Calculated properties

substrate-free HfO<sub>2</sub> film 10 cation layers thick, cut parallel to the (112) plane of the tetragonal P42/nmc crystal, indexed on a 3.6 × 3.6 × 5.2 Å cell, bare by LDA on r2SCAN+rVV10 geometries (remark: not checked against measurements; it may have no barrier to the lower form; only metastable) → surface formation energy (mean of both faces) 1.90 J/m^2, total energy relative to the bulk m-phase (P21/c) 545.4 meV per cation